{"compound": "single W adatom on Ta(110) with 0.25 ML Pb substituted into the top layer", "method": "r2SCAN+rVV10", "remark": "the adatom is metastable, as it's lower once it enters or rearranges the surface; the added element's arrangement is assumed", "distance to the nearest Ta atom (at its lowest site) [Å]": 2.51, "height above the clean surface's outermost atom (at its lowest site) [Å]": 1.13, "Bader charge (at its lowest site) [e]": -0.51, "magnitude of its Hirshfeld spin moment (at its lowest site) [μB]": 0.00}
{"compound": "individual B adatom on a bare (100)-oriented cubic TaN substrate with structural distortion", "method": "rev-vdW-DF2", "remark": "a lower site may have been missed; a soft, vacancy-free slab, unlike the real crystal", "distance to the nearest Ta atom (at the easiest hop's saddle) [Å]": 2.19, "height above the clean surface's outermost atom (at the easiest hop's saddle) [Å]": 1.21, "Bader charge (at the easiest hop's saddle) [e]": -0.44, "magnitude of its Hirshfeld spin moment (at the easiest hop's saddle) [μB]": 0.00}
{"compound": "Pt adatom on bare TaC(100)", "method": "r2SCAN+rVV10", "distance to the nearest Ta atom (at the easiest hop's saddle) [Å]": 2.57, "height above the clean surface's outermost atom (at the easiest hop's saddle) [Å]": 1.94, "Bader charge (at the easiest hop's saddle) [e]": -0.68, "magnitude of its Hirshfeld spin moment (at the easiest hop's saddle) [μB]": 0.00}